DFT results

| Compound | Symmetry | System | Functional | Remark | Result |
|---|---|---|---|---|---|
| Pt4Cu3 | R3 | neutral platinum-on-copper antisite, simulation box of 28 atoms | DFT (r2SCAN) | - | density of states within about 0.4 eV of the Fermi energy 0.799 states/eV per atom |
| MgZrRhZn | F-43m | (110) face, film thickness 9.1 Å | r2SCAN+rVV10 | doubtful: it includes the strain energy of another functional's geometry | surface energy σ 1.71 J m⁻² |
| NbPt2 | I4/mmm | (110) face, film thickness 11.9 Å | hybrid DFT (HSE06) | - | density of states within about 0.2 eV of the Fermi energy 0.401 states/eV per atom |
| Mg6RhPt | C2/m | neutral magnesium-on-rhodium antisite, relative to the pure elements, supercell of 32 atoms | MS0 | doubtful: it includes the strain energy of another functional's geometry | energy of formation 1.37 eV |
| Cd2BiAsO6 | Cmc21 | neutral hydrogen interstitial defect, relative to the pure elements, supercell of 40 atoms | DFT (r2SCAN) | - | energy of formation 1.30 eV |
| Ag8In | I4/mmm | (100) face, film thickness 17.3 Å | HSEsol | - | work function Φ 4.14 eV |
| ScWO4 | Cmmm | - | DFT (r2SCAN) | - | formation enthalpy -2.85 eV/atom |
| Sr3MgCd3La | I4/mmm | - | OFR2 | doubtful: it includes the strain energy of another functional's geometry | formation enthalpy -0.25 eV/atom |
| Co2FeAl | Fm-3m | Ga substituting for Co, 1 in 16 | MS-PBEl | - | density of states within about 0.4 eV of the Fermi energy 0.295 states/eV per atom; near-E_F spin polarization 30.98 %; cell spin magnetic moment 40.11 Bohr magnetons; largest local magnetic moment (spin contribution) 2.853 Bohr magnetons |
| Rb4NaAgLi2Te4 | I-42m | - | DFT (PBEsol) | - | density 4.212 g cm⁻³; mean NN distance 3.140 Å; unit-cell edge length a 7.004 Å; lattice parameter c 16.02 Å; average distance between Na and its 4 nearest neighbours 3.013 Å; average distance between Ag and its 4 nearest neighbours 2.870 Å |
| ordered In0.75Ga0.25P0.5As0.5 | R3m | selenium atom occupying a phosphorus lattice site (site 1 of 4), 1 out of 12 | hybrid DFT (HSE06) | - | calculated largest spacing between adjacent energy levels near the Fermi level 0.430 eV; calculated electronic gap between occupied and empty levels 0.000 eV |
| ordered Sc0.5In0.5N | P-4m2 | - | hybrid DFT (HSE06) | - | calculated largest spacing between adjacent energy levels near the Fermi level 2.323 eV; calculated electronic gap between occupied and empty levels 2.323 eV |
| MoInO4 | P21/c | (001) face, film thickness 3.6 Å | HSEsol | - | net magnetic moment μ 0.17 Bohr magnetons per atom |
| Sc4Os7Ge6 | Im-3m | titanium atom occupying a scandium lattice site, 1 out of 8 | MACE-MPA-0 (machine-learned potential) | - | energy of substitution 0.38 eV |
| Sr2Ni3Pd3Sn | P1 | - | PET-OMat-S (machine-learned potential) | - | incompressibility 82 GPa |
| InAl2N3 | Cc | (010) face, film thickness 9.7 Å | DFT (PBEsol) | - | CBM depth below vacuum 3.90 eV |
| CsCuSe4 | P212121 | neutral vacant selenium site (next to 2 Cu and 1 Se), simulation box of 48 atoms | hybrid DFT (HSE06) | - | calculated largest spacing between adjacent energy levels near the Fermi level 1.616 eV; calculated electronic gap between occupied and empty levels 1.616 eV |
| FeCoNi2B2 | Cm | iridium atom occupying a cobalt lattice site, 1 out of 6 | r2SCAN+rVV10 | - | density of states within about 0.4 eV of the Fermi energy 0.641 states/eV per atom; near-E_F spin polarization -55.26 %; largest local magnetic moment (spin contribution) 2.774 Bohr magnetons |
| La5CoAu2 | Pbam | - | HISS | - | calculated E_g 0.00 eV |
| MgZn2S3 | I-4m2 | (100) face, film thickness 7.7 Å | HSE06@PBE | - | CBM depth below vacuum 3.18 eV |
| tetragonal Sr2CoOsO6 | - | (100) face, film thickness 11.0 Å | r2SCAN+rVV10 | doubtful: so small a gap may close between the k-points | calculated E_g 0.04 eV |
| Ru2Rh3CoAl6 | I4/mmm | neutral ruthenium-on-rhodium antisite (site 2 of 2), relative to the pure elements, supercell of 24 atoms | r2SCAN-L | doubtful: it includes the strain energy of another functional's geometry | energy of formation 0.70 eV |
| Nb2Ru | I4/mmm | - | DFT (PBEsol) | - | density of states within about 0.4 eV of the Fermi energy 0.880 states/eV per atom |
| W3SiO8 | Immm | - | DFT (r2SCAN) | - | density 9.593 g cm⁻³; mean NN distance 1.857 Å; unit-cell edge length a 5.839 Å; unit-cell parameter b 6.310 Å; lattice parameter c 6.649 Å; average distance between Si and its 6 nearest neighbours 1.764 Å |
| RbK2Bi | Fm-3m | strontium atom occupying a rubidium lattice site, 1 out of 8 | HSEsol | - | calculated largest spacing between adjacent energy levels near the Fermi level 0.242 eV; largest local magnetic moment (spin contribution) 0.024 Bohr magnetons |
| ordered Ta0.5Nb0.5N | Imm2 | (100) face, film thickness 7.2 Å | DFT (PBEsol) | - | work function Φ 4.80 eV |
| Zr3V2C5 | C2/m | germanium atom occupying a carbon lattice site (next to 3 V and 3 Zr), 1 out of 15 | DFT (r2SCAN) | - | density of states within about 0.4 eV of the Fermi energy 0.305 states/eV per atom |
| BaAsP2 | P-1 | - | hybrid DFT (HSE06) | - | G_VRH 24.12 GPa; VRH-averaged elastic modulus E 60.78 GPa; enthalpy of mixing ΔH_mix from the C2/m end members BaP3 and BaAs3 11.95 meV/atom; Voigt-Reuss-Hill Poisson ratio ν_VRH 0.260; polycrystalline longitudinal sound velocity 4.103 km/s; shear sound speed (polycrystalline) 2.337 km/s |
| Co2V2O7 (cobalt(II) pyrovanadate) | C2/m | (010) face, film thickness 8.5 Å | PBEsol+DMFT | - | largest long-lived d-shell local moment in the paramagnetic state 2.877 Bohr magnetons; largest equal-time local magnetic moment of any d shell 2.905 Bohr magnetons |
| Sr2OTe | Cmcm | (100) surface, 10.6 Å film | DFT (PBEsol) | - | surface energy σ 0.71 J m⁻² |
| ordered Cd0.5Hg0.5Te | Pnma | - | Stillinger-Weber (force field) | - | atomic volume 42.4 Å³ per atom |
| infinite-layer CaCuO2 | - | cadmium atom occupying a copper lattice site, 12.5% Cd-doped | hybrid DFT (HSE06) | - | density of states within about 0.4 eV of the Fermi energy 0.120 states/eV per atom |